GGA-PBE predicts that F6LaSc [P-3m1, trigonal] has a calculated lowest direct band-gap energy E_dir of 5.159 eV.
HSE06@PBE gives Al2GaInO6 [Cm, monoclinic] a calculated lowest direct band-gap energy E_dir of 3.814 eV.
HSE03 predicts that C4Cs4CuRh [P-3m1, trigonal] has a calculated lowest direct band-gap energy E_dir of 1.419 eV.
HSEsol predicts that HfO4Si [P-6m2, hexagonal] ((10-10)-plane biaxial strain: +2%) has a calculated lowest direct band-gap energy E_dir of 6.263 eV.